Simulation summary

| compound | symmetry | method | result |
|---|---|---|---|
| SrPd₄Ge₁₂ | Im3̄ | r2SCAN | ⟨V_Bader⟩(Sr) 18.8 Å³; ⟨V_Bader⟩(Pd) 19.6 Å³; ⟨V_Bader⟩(Ge) 19.2 Å³ |
| ZnMnCl₄ | P2/m | r2SCAN+U+rVV10 | ⟨V_Bader⟩(Zn) 10.3 Å³; ⟨V_Bader⟩(Mn) 11.1 Å³; ⟨V_Bader⟩(Cl) 27.5 Å³ |